Calculated properties

formula & space group & method & result \\
\hline
zirconium molybdate (ZrMo2O8) & #12 & r2SCAN+rVV10 & elastic constant (C44) 32.1 GPa; elastic constant (C55) 31.0 GPa; elastic constant (C66) 43.6 GPa; elastic constant (C15) -0.9 GPa; elastic constant (C25) -19.7 GPa; elastic constant (C35) 4.9 GPa \\
Ba3Ga2Si2 & #71 & r2SCAN meta-GGA & elastic constant (C11) 91.2 GPa; elastic constant (C12) 14.9 GPa; elastic constant (C13) 17.6 GPa; elastic constant (C22) 73.8 GPa; elastic constant (C23) 24.5 GPa; elastic constant (C33) 63.4 GPa \\
Ca3ZnO4 & Cmmm & r2SCAN meta-GGA & elastic constant (C11) 239 GPa; elastic constant (C12) 85.5 GPa; elastic constant (C13) 68.0 GPa; elastic constant (C22) 161 GPa; elastic constant (C23) 112 GPa; elastic constant (C33) 222 GPa \\
Zr2TiIn & #123 & r2SCAN meta-GGA & elastic constant (C11) 125 GPa; elastic constant (C12) 65.4 GPa; elastic constant (C13) 88.0 GPa; elastic constant (C33) 128 GPa; elastic constant (C44) 77.6 GPa; elastic constant (C66) 50.5 GPa \\
KCu3O2(AsO4)2 & #12 & r2SCAN meta-GGA & elastic constant (C46) 9.6 GPa \\
Mg2Ga5 & I4/mmm & r2SCAN meta-GGA & elastic constant (C11) 103 GPa; elastic constant (C12) 62.3 GPa; elastic constant (C13) 25.6 GPa; elastic constant (C33) 137 GPa; elastic constant (C44) 37.7 GPa; elastic constant (C66) 33.2 GPa \\
BaRh2Si2 & P21/c & r2SCAN meta-GGA & elastic constant (C46) -3.1 GPa \\
CaAg2Ga2 & I4/mmm & r2SCAN meta-GGA & elastic constant (C11) 85.9 GPa; elastic constant (C12) 45.0 GPa; elastic constant (C13) 66.7 GPa; elastic constant (C33) 92.5 GPa; elastic constant (C44) 25.4 GPa; elastic constant (C66) 20.8 GPa \\